Computed values

At the HSE06 on r2SCAN geometries level, a Zn atom (neighbours O at 1.90, 1.93 and 1.94 Å; H at 1.76 Å; nearest metal Zn at 2.92 Å; 1.76 Å from the defect) at interstitial H (charge 0; as H on metal; nearest metals Zn at 1.8 Å, Zn at 1.8 Å, In at 2.7 Å, Ga at 2.9 Å and In at 3.1 Å) in underdense amorphous InGaZnO4 of density 4.75 g/cm³ (remark: a learned potential made the glass; the structure isn't a minimum in HSE06; the isotropic part lacks core polarization; this form is never the stable one in HSE06) shows an isotropic ⁶⁷Zn hyperfine coupling constant of -9.6 MHz, a principal ⁶⁷Zn hyperfine coupling constant of smallest magnitude of 6.8 MHz, an intermediate-magnitude principal component of the zinc-67 hyperfine interaction of -13.2 MHz and a principal value of A(⁶⁷Zn) with the largest magnitude of -22.6 MHz.